{"compound": "Ag2CuSn", "space_group": "Pmn21", "method": "r²SCAN", "heat of formation [eV atom⁻¹]": 0.08}